Computed values

interface between BaSi₆ and 4H-SiC(0001̄) by r2SCAN with HSE06 band edges (remark: this method failed its lab check) → electron injection barrier 1.82 eV, hole injection barrier 1.32 eV
interface between Cd and GaN(0001̄) by r2SCAN → interface energy E_int 0.98 J/m^2
interface between ScPd₃ and Si(111) by r2SCAN with HSE06 band edges (remark: this method failed its lab check) → electron injection barrier 0.52 eV, hole injection barrier 0.60 eV
NbC(100) on a MgF₂(100) substrate by r2SCAN+rVV10 (remark: this method failed a lab check: work of separation) → work of separation per unit area 0.41 J/m^2
a-HfO₂/1L-MoSe₂ heterojunction by r2SCAN with hybrid band edges (remark: a learned potential made the glass; this method failed its lab check) → conduction band discontinuity (insulator minus the semiconductor) 1.911 eV, valence band discontinuity (barrier for holes from the semiconductor into the insulator) 2.522 eV
ScSi on Si(111), with segregated F by r2SCAN → interface energy E_int -0.45 J/m^2
SrIn₂O₄(001) on a SiGe(110) substrate by r2SCAN+rVV10 → work of separation per unit area 1.71 J/m^2, smallest cross-interface atomic separation 1.68 Å, interface dipole -0.86 eV
C2/m TaAs2(10-1) on P212121 Ag2SiO3(001) by r2SCAN+rVV10 (remark: this method failed a lab check: work of separation) → work of separation per unit area 1.77 J/m^2
largely disordered Ca/a-HfSiO₄ gate stack, interfacial oxygen 2 nm⁻² by r2SCAN with HSE06 band edges (remark: a learned potential made the glass; doubtful) → hole injection barrier 5.08 eV
largely disordered ScTa on amorphous Al2O3 by r2SCAN (remark: a learned potential made the glass) → work function of the metal surface exposed by separating the interface 3.291 eV, unrelaxed work of separation 4.475 J/m^2
RbNdS₂(0001) grown on Cu₂ZnSiS₄(010) by r2SCAN+rVV10 with HSE06 band edges (remark: 4f levels left out) → valence-band edge of the film above that of the substrate 2.43 eV, conduction-band edge of the film above that of the substrate 2.81 eV
tetragonal zirconia-type ZrO₂(101)–Cu(111) interface by r2SCAN+rVV10 (remark: this method failed a lab check: a work of adhesion's change between two substrates) → interface separation energy 0.93 J/m^2, min(W_sep, 2γ_metal) 0.93 J/m^2, contact angle 120 degrees; vs measured: Cu on ZrO2: work of adhesion = 0.65 J/m² (liquid metal)
YGa2 on AlGaN2(000-1) by r2SCAN → interface energy E_int 0.74 J/m^2
Mg₀.₂₅Cd₀.₇₅Se/Al₀.₁₈₇₅In₀.₈₁₂₅As interface grown on InAs(110) by HSE06 + spin-orbit coupling (remark: this method failed a lab check: barrier for electrons) → conduction-band edge of the second layer above that of the first layer -0.318 eV
1L-WSSe (S side down) supported on Ag(111) by r2SCAN+rVV10 with HSE06 band edges (remark: this method failed a lab check: a barrier's change between two contacts, against spectra) → electron injection barrier 0.336 eV, hole injection barrier 1.594 eV
interface between TiSi₂ and Si(111), with interfacial As by r2SCAN with HSE06 band edges (remark: this method failed its lab check) → electron injection barrier 0.38 eV, hole injection barrier 0.74 eV